{"formula": "Al6P2As3Sb", "sg": "P3m1, No. 156", "xc": "optB86b-vdW", "remark": "doubtful", "conduction-band effective mass [m_e]": 0.21}
{"formula": "W2BiAgO8", "sg": "I-4, No. 82", "xc": "PBEsol", "conduction-band effective mass [m_e]": 1.26}
{"formula": "MgK2H3F", "sg": "Immm, No. 71", "xc": "LMBJ", "conduction-band effective mass [m_e]": 0.69}
{"formula": "Mg2VAs3", "sg": "Cmc21", "xc": "r2SCAN", "remark": "doubtful: the gap is so narrow that the bands may be inverted", "conduction-band effective mass [m_e]": 0.74}
{"formula": "Au2SrSnCl6", "sg": "R-3", "xc": "r2SCAN", "conduction-band effective mass [m_e]": 0.64}
{"formula": "TlRb2Cs2Br5", "sg": "C2, No. 5", "xc": "HSE12s", "remark": "doubtful", "conduction-band effective mass [m_e]": 0.69}
{"formula": "half-Heusler HfPtGe", "sg": "F-43m", "xc": "r2SCAN+SOC", "conduction-band effective mass [m_e]": 1.01}
{"formula": "In6GaPAs6", "sg": "R3m", "xc": "HSE06", "remark": "doubtful: the gap is so narrow that the bands may be inverted", "conduction-band effective mass [m_e]": 0.03}
{"formula": "CdNaKTe2", "sg": "I-4m2, No. 119", "xc": "r2SCAN", "conduction-band effective mass [m_e]": 0.18}
{"formula": "In2Cd3Zn2S8", "sg": "F222, No. 22", "xc": "r2SCAN", "conduction-band effective mass [m_e]": 0.18}
{"formula": "Ba5SSe4", "sg": "Immm, No. 71", "xc": "r2SCAN", "remark": "doubtful", "conduction-band effective mass [m_e]": 0.43}
{"formula": "SnCa6O8", "sg": "Fm-3m, No. 225", "xc": "r2SCAN", "conduction-band effective mass [m_e]": 0.42}